Calculated properties

In2Si2O7 in C2/m, Au substituting for In, 1 in 6
functional: MS-B86bl
remark: doubtful: it includes the strain energy of another functional's geometry
substitution energy: 5.60 eV

2H-NbSe2, Hf_Nb center, substituted fraction x = 1/8
functional: rVV10
remark: doubtful: the cells may differ in a second way, such as a distortion that only some of them made, so their differences needn't come from the stated change
substitution energy: -0.60 eV